{"formula": "Al2AsBi", "sg": "R3m, No. 160", "case": "on the lattice of Al2SbBi", "xc": "DFT (PBE)", "remark": "doubtful", "mean density of states in a window of roughly ±0.2 eV centred on EF [states/eV per atom]": 0.043}
{"formula": "InGaNSb", "sg": "P3m1, No. 156", "case": "on the lattice of InAlNSb", "xc": "revTPSS", "mean density of states in a window of roughly ±0.2 eV centred on EF [states/eV per atom]": 0.189}
{"formula": "GeSiCSn", "sg": "Pmn2_1, No. 31", "case": "-1.5% uniaxial strain along [100]", "xc": "DFT (PBEsol)", "mean density of states in a window of roughly ±0.2 eV centred on EF [states/eV per atom]": 0.291, "axial stress under uniaxial loading (tensile positive) [GPa]": -3.304}
{"formula": "Al3NPSb", "sg": "Cm", "xc": "DFT-LDA", "mean density of states in a window of roughly ±0.2 eV centred on EF [states/eV per atom]": 0.174}
{"formula": "NbMoS4", "sg": "P-6m2, No. 187", "case": "-0.75% uniaxial strain along [11-20]", "xc": "GFN1-xTB (tight binding)", "mean density of states in a window of roughly ±0.2 eV centred on EF [states/eV per atom]": 0.737, "E_strain [meV atom⁻¹]": 0.300, "axial stress under uniaxial loading (tensile positive) [GPa]": -0.887}
{"formula": "PdAu3In", "sg": "P3m1, No. 156", "xc": "optB88-vdW", "mean density of states in a window of roughly ±0.2 eV centred on EF [states/eV per atom]": 0.348}
{"formula": "FeNi", "sg": "R-3m, No. 166", "observed": "Fe0.5Ni0.5 (alloy, Fm-3m): ordered moment 2.54 μB (single crystal, for Fe, 300 K, disordered, neutron scattering)", "xc": "DFT (PBEsol)", "mean density of states in a window of roughly ±0.2 eV centred on EF [states/eV per atom]": 0.920, "⟨vF⟩ [10⁵ m/s]": 3.423, "spin polarization around the Fermi energy [%]": -60.25, "largest local spin magnetic moment μ_spin [μ_B]": 2.584}
{"formula": "In2Ga2SeTe3", "sg": "Pmm2", "case": "at 4.5 GPa", "xc": "vdW-DF2", "mean density of states in a window of roughly ±0.2 eV centred on EF [states/eV per atom]": 0.367}
{"formula": "FeNiB2", "sg": "Pmn2_1, No. 31", "case": "+1.5% uniaxial strain along [100]", "xc": "WC", "remark": "doubtful", "mean density of states in a window of roughly ±0.2 eV centred on EF [states/eV per atom]": 0.277}
{"formula": "SnSbBr", "sg": "P3m1", "case": "on the lattice of SnAsBr", "xc": "optB88-vdW", "mean density of states in a window of roughly ±0.2 eV centred on EF [states/eV per atom]": 0.553, "⟨vF⟩ [10⁵ m/s]": 5.439}
{"formula": "Ti2PtNiSi4", "sg": "Pm, No. 6", "case": "+0.5% biaxial strain in the (001) plane", "xc": "DFT (PBEsol)", "mean density of states in a window of roughly ±0.2 eV centred on EF [states/eV per atom]": 0.305}
{"formula": "Li2AuIn", "sg": "F-43m, No. 216", "xc": "r2SCAN meta-GGA", "mean density of states in a window of roughly ±0.2 eV centred on EF [states/eV per atom]": 0.293, "⟨vF⟩ [10⁵ m/s]": 11.06}
{"formula": "VPtNi", "sg": "Imm2", "case": "+2% uniaxial strain along [100], other dimensions held", "xc": "SCAN", "mean density of states in a window of roughly ±0.2 eV centred on EF [states/eV per atom]": 0.774, "⟨vF⟩ [10⁵ m/s]": 3.564}
{"formula": "TiSSe", "case": "sheet, on the lattice of MoSSe", "xc": "DFT (PBEsol)", "mean density of states in a window of roughly ±0.2 eV centred on EF [states/eV per atom]": 0.437}
{"formula": "CoNi2Si6", "sg": "I4/mmm", "case": "-1% uniaxial strain along [100]", "xc": "DFT (PBEsol)", "mean density of states in a window of roughly ±0.2 eV centred on EF [states/eV per atom]": 0.165}
{"formula": "L12 Cu3Al", "observed": "Cu3Al (bcc, Im-3m): Young's modulus 81.4 GPa (polycrystal, 873 K)", "xc": "DFT (PBE)", "mean density of states in a window of roughly ±0.2 eV centred on EF [states/eV per atom]": 0.304, "⟨vF⟩ [10⁵ m/s]": 10.71, "GH [GPa]": 46.10, "E_VRH [GPa]": 123.9, "c11 [GPa]": 156.2, "c12 [GPa]": 119.6}
{"formula": "KIn2CSb", "sg": "P4mm", "xc": "DFT (PBE)", "remark": "doubtful", "mean density of states in a window of roughly ±0.2 eV centred on EF [states/eV per atom]": 0.315}
{"formula": "SbGaAs2", "sg": "P-4m2", "xc": "r2SCAN meta-GGA", "mean density of states in a window of roughly ±0.2 eV centred on EF [states/eV per atom]": 0.427, "⟨vF⟩ [10⁵ m/s]": 5.680}
{"formula": "IrCu3", "sg": "Cmmm", "case": "at 4 GPa", "xc": "vdW-DF-cx", "mean density of states in a window of roughly ±0.2 eV centred on EF [states/eV per atom]": 0.544, "⟨vF⟩ [10⁵ m/s]": 5.188}
{"formula": "CoZrH3", "sg": "Cmcm", "case": "spins ferromagnetic", "xc": "MS2", "mean density of states in a window of roughly ±0.2 eV centred on EF [states/eV per atom]": 0.334, "spin polarization around the Fermi energy [%]": -59.12}
{"formula": "BaPbH6", "sg": "R-3m, No. 166", "case": "at 8 GPa", "xc": "DFT (PBEsol)", "remark": "doubtful", "mean density of states in a window of roughly ±0.2 eV centred on EF [states/eV per atom]": 0.018}
{"formula": "CaGeSi", "sg": "R3m", "xc": "DFT (PBEsol)", "mean density of states in a window of roughly ±0.2 eV centred on EF [states/eV per atom]": 0.209, "⟨vF⟩ [10⁵ m/s]": 4.311}
{"formula": "tin (Sn)", "sg": "P6_3/mmc, No. 194", "xc": "DFT-LDA", "mean density of states in a window of roughly ±0.2 eV centred on EF [states/eV per atom]": 0.029}
{"formula": "Fe3B", "sg": "Cmcm", "case": "on the lattice of Re3B", "xc": "DFT (PBEsol)", "mean density of states in a window of roughly ±0.2 eV centred on EF [states/eV per atom]": 0.772, "spin polarization around the Fermi energy [%]": -42.04, "largest local spin magnetic moment μ_spin [μ_B]": 2.625}